Computed values

Task: estimate the r²SCAN+rVV10 result for SrPtZn in P4/nmm.
Answer: density of states within about 0.2 eV of the Fermi level 0.292 states/eV per atom

Task: estimate the LDA result for Sc₄As₃S in Cmmm (-2% biaxial strain in the (001) plane).
Answer: density of states within about 0.2 eV of the Fermi level 0.232 states/eV per atom, energy relative to the unstrained cell 10.51 meV/atom and mean in-plane stress, positive in tension -4.557 GPa

Q: What does SCAN give for BaRuAs in P4/nmm (-2% biaxial strain in the (001) plane)?
A: The density of states within about 0.2 eV of the Fermi level is 0.635 states/eV per atom.

Q: What does optB88-vdW give for Ti4ZnInC2 in P-6m2?
A: The density of states within about 0.2 eV of the Fermi level is 0.627 states/eV per atom.

Task: estimate the BEEF-vdW result for BaZnGe in P6₃/mmc.
Answer: density of states within about 0.2 eV of the Fermi level 0.217 states/eV per atom

Task: estimate the PBEsol result for HfMo5Ge2 in P-4m2.
Answer: density of states within about 0.2 eV of the Fermi level 0.472 states/eV per atom, shear modulus (Hill average) 119.4 GPa, Young's modulus (Hill average) 305.3 GPa, elastic constant C11 436.2 GPa, elastic constant C12 132.4 GPa and elastic constant C13 131.4 GPa

Task: estimate the MS-PBEl result for V₂Al in I4/mmm.
Answer: density of states within about 0.2 eV of the Fermi level 0.864 states/eV per atom and mean Fermi velocity 2.838 10⁵ m/s

Q: What does rVV10 give for Ge2SSeTe2 in P3m1 (on the lattice of Sn2SSeTe2)?
A: The density of states within about 0.2 eV of the Fermi level is 0.913 states/eV per atom.

Task: estimate the rev-vdW-DF2 result for Sn₂SiGe₂ in R3m (at 4 GPa).
Answer: density of states within about 0.2 eV of the Fermi level 0.123 states/eV per atom

Task: estimate the r²SCAN result for TeS in P6₃mc.
Answer: density of states within about 0.2 eV of the Fermi level 0.342 states/eV per atom, mean Fermi velocity 2.679 10⁵ m/s and energy relative to the P1 structure 441.0 meV/atom

Q: What does HSE06 give for W₃MoN₄ in Pm?
A: The density of states within about 0.2 eV of the Fermi level is 0.560 states/eV per atom.

Task: estimate the PBEsol result for Ag2ZnPbSe4 in I-42m (at 3 GPa).
Answer: density of states within about 0.2 eV of the Fermi level 0.288 states/eV per atom

Q: What does BLYP give for Ca2PdSn in P4/mmm (remark: doubtful)?
A: The density of states within about 0.2 eV of the Fermi level is 0.340 states/eV per atom and the mean Fermi velocity is 7.938 10⁵ m/s.

Task: estimate the LAK result for LuZrPSe in R3m (on the lattice of ScZrPSe).
Answer: density of states within about 0.2 eV of the Fermi level 0.265 states/eV per atom and mean Fermi velocity 3.420 10⁵ m/s

Task: estimate the LDA result for CoNi₂Cu in P4/mmm (on the lattice of CoPt2Cu).
Answer: density of states within about 0.2 eV of the Fermi level 1.097 states/eV per atom, mean Fermi velocity 2.726 10⁵ m/s, spin polarisation near the Fermi level -65.92 % and largest spin moment on one atom 1.839 μB

Task: estimate the HSE06 result for Nb2TiAu2 in I4/mmm.
Answer: density of states within about 0.2 eV of the Fermi level 0.715 states/eV per atom

Q: What does rVV10 give for 1T-NbTe₂?
A: The density of states within about 0.2 eV of the Fermi level is 0.729 states/eV per atom and the mean Fermi velocity is 4.034 10⁵ m/s.

Q: What does HSE06 give for Mo₆GaSi in Pm3̄?
A: The density of states within about 0.2 eV of the Fermi level is 0.364 states/eV per atom.

Q: What does r²SCAN+D3(BJ)-ATM give for TaZn₂Si in P4/mmm?
A: The density of states within about 0.2 eV of the Fermi level is 0.442 states/eV per atom, the mean Fermi velocity is 6.479 10⁵ m/s, the Drude plasma energy (mean over directions) is 6.994 eV, the Drude plasma energy (in the basal plane) is 7.486 eV, the Drude plasma energy (along c) is 5.889 eV and the resistivity times mean free path, ρλ (mean over directions) is 8.224 10⁻¹⁶ Ω m².

Task: estimate the r²SCAN+SOC result for IrPt₃ in Cmmm.
Answer: density of states within about 0.2 eV of the Fermi level 1.430 states/eV per atom and mean Fermi velocity 3.289 10⁵ m/s

Q: What does GAM give for MoSi2-type Ti2Pd in I4/mmm?
A: The density of states within about 0.2 eV of the Fermi level is 0.770 states/eV per atom, the mean Fermi velocity is 3.373 10⁵ m/s, the Drude plasma energy (mean over directions) is 4.114 eV, the Drude plasma energy (in the basal plane) is 4.286 eV, the Drude plasma energy (along c) is 3.745 eV and the resistivity times mean free path, ρλ (mean over directions) is 11.54 10⁻¹⁶ Ω m².

Task: estimate the LDA result for VReS₃Se in P3m1 (on the lattice of WReS3Se).
Answer: density of states within about 0.2 eV of the Fermi level 0.892 states/eV per atom and largest spin moment on one atom 0.000 μB

Q: What does PBEsol give for NiCu₂ in P3̄m1 (+2.25% uniaxial strain along [11-20], other dimensions held)?
A: The density of states within about 0.2 eV of the Fermi level is 0.609 states/eV per atom, the mean Fermi velocity is 4.657 10⁵ m/s, the energy relative to the unstrained cell is 5.336 meV/atom and the uniaxial stress, positive in tension is 6.540 GPa.

Q: What does BLYP give for VW₃ in P4/mmm?
A: The density of states within about 0.2 eV of the Fermi level is 0.430 states/eV per atom and the mean Fermi velocity is 6.856 10⁵ m/s.

Q: What does HSE06 give for RhAg₂Zn₄ in I4/mmm?
A: The density of states within about 0.2 eV of the Fermi level is 0.241 states/eV per atom.

Task: estimate the r²SCAN result for V₂Sn in I4/mmm (+2% biaxial strain in the (100) plane).
Answer: density of states within about 0.2 eV of the Fermi level 0.612 states/eV per atom, mean Fermi velocity 3.466 10⁵ m/s, energy relative to the unstrained cell 8.845 meV/atom and mean in-plane stress, positive in tension 4.575 GPa

Q: What does PBEsol give for SrAg2GaGe in I4mm?
A: The density of states within about 0.2 eV of the Fermi level is 0.405 states/eV per atom, the shear modulus (Hill average) is 30.88 GPa, the Young's modulus (Hill average) is 80.75 GPa, the elastic constant C11 is 120.6 GPa, the elastic constant C12 is 23.51 GPa and the elastic constant C13 is 58.49 GPa.

Task: estimate the LDA result for 2H-TaS₂ (+1.5% uniaxial strain along [1-100]).
Answer: density of states within about 0.2 eV of the Fermi level 0.807 states/eV per atom

Task: estimate the r²SCAN-L result for TaZr₄Zn₃ in P4/mmm.
Answer: density of states within about 0.2 eV of the Fermi level 0.832 states/eV per atom

Task: estimate the LDA result for CaBi in P6₃/mmc (-0.8% biaxial strain in the (0001) plane).
Answer: density of states within about 0.2 eV of the Fermi level 0.333 states/eV per atom, mean Fermi velocity 7.884 10⁵ m/s and mean in-plane stress, positive in tension -0.736 GPa

Q: What does r²SCAN give for WCo₂ in Fd3̄m?
A: The density of states within about 0.2 eV of the Fermi level is 0.998 states/eV per atom, the spin polarisation near the Fermi level is -21.73 % and the largest spin moment on one atom is 1.886 μB.

Q: What does r²SCAN give for HfTiGe in I4/mmm?
A: The density of states within about 0.2 eV of the Fermi level is 0.842 states/eV per atom.